First-principles data

When BaCdH4F8 (F222) is calculated with LAK (remark: doubtful: it includes the strain energy of another functional's geometry), the ΔH_f is -2.5 eV atom⁻¹.
We ran MACE-MPA-0+D3(BJ) (machine-learned potential) on Hf2ZrS3Se3 (Cm) and found that its ΔH_f is -1.5 eV atom⁻¹.